Computed values

Calculations on the (10-12) surface of Fe2Mn3Si3 (space group P63/mcm) with r2SCAN yield a surface energy of 1.91 J/m2.